{"formula": "AlMn₄W", "sg": "F4̄3m", "xc": "HSE03", "remark": "doubtful", "lowest optical phonon frequency at Γ (imaginary shown as negative) [cm⁻¹]": -94.45}
{"formula": "ordered CdS₀.₂Se₀.₂Te₀.₆", "sg": "R3m", "case": "+3% isotropic strain within the (0001) plane", "xc": "DFT (PBEsol)", "remark": "doubtful: the gap is so narrow that the bands may be inverted", "direction-averaged hole mass mh (harmonic mean) [m_0]": 0.146}
{"formula": "C₁₂H₁₀I₂CdN₂O₄", "sg": "P1̄", "xc": "rVV10", "remark": "doubtful", "conduction-band effective mass [m_0]": 4.23}
{"formula": "AuPTe", "sg": "Cm", "case": "-2.4% axial strain in the [010] direction", "xc": "WC", "remark": "doubtful", "average vF [10⁵ m/s]": 7.081}